DFT results

Compound	Symmetry	Theory	Undoped Seebeck coefficient (900 K) [μV/K]
Th2N2Te	I4/mmm	r²SCAN + SOC	614